DFT results

When an O atom (bonded to 2 Ga and 1 Zn; to 1 In, 2 Ga and 1 Zn without the defect; 2.00 Å from the defect) at interstitial H (charge +1; as a hydroxyl; nearest metals In at 2.6 Å, In at 2.6 Å, In at 2.7 Å, Ga at 2.8 Å and Ga at 2.8 Å) in amorphous InGaZnO4 of low density (5.53 g/cm³) is calculated with DFT-r2SCAN (remark: such values missed their lab check; a learned potential made the glass; includes a lasting rearrangement of the glass), the oxygen-17 quadrupolar coupling C_Q is 4.04 MHz and the asymmetry parameter of the nuclear quadrupole interaction is 0.82.
We ran DFT-r2SCAN on WRh3 [P63/mmc] (r2SCAN structure) and found that its ballistic conductance per unit area across the (0001) plane is 0.781 ×10¹⁵ S/m², its ballistic conductance per unit area across the (10-10) plane is 0.638 ×10¹⁵ S/m², its ballistic conductance per unit area across the (11-20) plane is 0.631 ×10¹⁵ S/m² and its ballistic conductance per unit area across the (10-11) plane is 0.790 ×10¹⁵ S/m².
We ran scalar-relativistic LDA on the Nb + In system (two neutral atoms in free space) (lowest-energy electronic solution found, vs. two non-interacting atoms) (remark: not checked against measurements) and found that its interaction energy at a separation of 2.4 Å is -2.045 eV.
We ran RPBE on r2SCAN+rVV10 geometries on a short-circuited Hf(0001)/wurtzite Al₀.₇₅Sc₀.₂₅N(0001)/Hf(0001) capacitor (film thickness 8 cation layers, ordered zigzag chains of the minor cation, hcp Hf constrained to the film's in-plane lattice, one domain) (remark: not checked against measurements; an interface reacted) and found that its E_⊥ in the film (normal to the film plane, negative if opposing P) is 4.2 MV/cm.
When solid Al(C7H9N)Cl3 (C7H9N has SMILES Cc1cncc(C)c1) (molecular crystal, space group P-1, 2 formula units per primitive cell, hypothetical packing copied from the Ga analogue) is calculated with rev-vdW-DF2, the mean Al-Cl bond length is 2.141 Å, the mean Al-N bond length is 1.938 Å, the shortest non-bonded Cl...H distance between molecules is 2.81 Å, the shortest non-bonded Cl...C distance between molecules is 3.42 Å, the shortest non-bonded C...H distance between molecules is 2.85 Å and the shortest non-bonded Cl...Al distance between molecules is 4.17 Å.
When a substitutional Au atom (AuSi) in diamond cubic Si [Fd-3m] (charge +1, spin 1, about Cs symmetry, nucleus: Si with 4 Si at 2.35 to 2.36 Å, 5.91 Å from the atom with the most spin, mean of 3 alike) is calculated with PBEsol on HSE06 geometries (remark: the ground state is unsure), the spin-up minus spin-down electron count in the atom's Voronoi cell is 0.031 electrons.
When Si-Si cleavage by F⁻(aq) in SiGe modeled as the SiH(GeH₃)₂-SiH₃ cluster (associative attack at 1 molar etchant, with 3 more water molecules included explicitly) is calculated with ωB97M-V/C-PCM//B3LYP-D4 (remark: this method missed its lab check), the activation free energy at 25 °C (largest rise from the reactants or any earlier minimum) is 104.9 kJ mol⁻¹ and the log10 k (Eyring, per bond, k in s⁻¹, 25 °C, 1 M etchant) is -5.6.
When the gas-phase dissociative electron attachment e⁻ + GeCl2(NH3) → GeCl2⁻ + NH3 is calculated with CCSD(T)//ωB97X-D3(BJ) (remark: not checked against measurements), the thermochemical onset at 0 K is -0.60 eV.
When an intermediate of the gas-phase silylation IrCl(CO)3 + Si2H6 → Ir(SiH3)(CO)3 + SiH3Cl (singlet, whose only reacting bonds are the old Ir-Cl and the new Ir-Si, off the path) is calculated with ωB97X-D3(BJ), the S − ΣS(free reactants) at 298 K, 1 bar is -165.7 J/(mol K), the additional inter-reactant Ir–Si bond distance is 2.43 Å, the Mayer bond order of the additional Ir–Si bond between the two reactants is 0.67 and the total Hirshfeld charge of the reactant 1 fragment is 0.12 e.
We ran DFT-r2SCAN on interstitial F diffusion in Hf1 O4 Si1 [I4₁/amd] (path: the lowest for long-range travel along one line, charge +1) (remark: a rival form or path lies close; not checked against measurements) and found that its pressure derivative of the migration barrier, dE_m/dP is -4.2 Å^3, its strain derivative of the migration barrier for biaxial strain in the (001) plane (tensile positive) is 33 meV/%, its lower limit over orientations of the slope of hopping barrier versus tensile strain, uniaxial loading along [100] is -26 meV/% and its maximum strain derivative of the migration barrier over orientations, uniaxial stress along [100] (tensile strain positive) is 57 meV/%.
We ran scalar-relativistic Hartree-Fock on the Sc + Zr system (two neutral atoms in free space) (lowest-energy electronic solution found, vs. two non-interacting atoms) (remark: not checked against measurements) and found that its interaction energy at a separation of 0.6 Å is 856.9 eV, its interaction energy at a separation of 0.7 Å is 522.1 eV, its interaction energy at a separation of 0.8 Å is 322.8 eV, its interaction energy at a separation of 0.9 Å is 201.8 eV, its interaction energy at a separation of 1 Å is 130.6 eV and its interaction energy at a separation of 1.1 Å is 85.71 eV.
We ran DFT-r2SCAN on an N vacancy near the interface of Si3N4 on Si(001) (3.2 Å into the amorphous Si3N4 from interface 1, at a site bonded to 3 Si, Fermi level at the VBM of Si, against N2 molecules) (remark: one site in one model; the defect moves or rebonds away from this site; not checked against measurements) and found that its formation energy of the defect with charge q = -1 is 3.42 eV.